Calculated properties

r²SCAN+rVV10 predicts that the band of the bend of OH bonded to two Al (mixed with the bend of OH bonded to two Al and Hf; the 3rd highest in wavenumber of 4 such; 5 modes per cell) at the reacting site after the step O-H* + O-HfCl3* → (O)2HfCl2* + HCl (earlier: HfCl4 binds at O-H and loses Cl as HCl) on surface-hydroxylated α-Al₂O₃(0001) with bridge-bonded OH at an areal density of 15.3 nm⁻² (cell covering 1.4 square nanometres) (remark: the product may have lower forms; less sure, as it couples to atoms that were held) has a share of the named motion in the band of 77 %. r²SCAN+rVV10 predicts that the band of the skeletal bend at C bonded to two C and Si (mixed with the C-C stretch of CH bonded to two C; Si-C stretch of C bonded to two C and Si; one mode per cell) at the reacting site after the step O-H* + SiPh(OMe)3 → O-SiPh(OMe)2* + MeOH on amorphous SiO₂ surface with 4.1 OH groups per nm² (cell covering 1.5 square nanometres) (remark: one small patch, and a learned potential made the glass; the product may have lower forms) has a share of the named motion in the band of 26 %.